DFT results

Q: What does HISS give for a (110)-oriented ScHfCo2 surface (P4/mmm) (8.8 Å film)?
A: The electronic density of states near the Fermi level (within about 0.2 eV) is 0.340 states/eV per atom, the spin polarisation in the vicinity of the Fermi level is 34.31 % and the maximum spin magnetic moment on a single atom is 1.689 μ_B.

Task: estimate the r²SCAN result for Ba2GaSnAs (P21/m).
Answer: E_form -0.93 eV per atom

Q: What does MS1 give for a (10-10)-oriented V2GaC MAX phase surface (12.6 Å film)?
A: The electronic density of states near the Fermi level (within about 0.2 eV) is 0.702 states/eV per atom.

Task: estimate the TPSS result for GeSb2SeTe3 (Pm).
Answer: theoretical E_gap 0.23 eV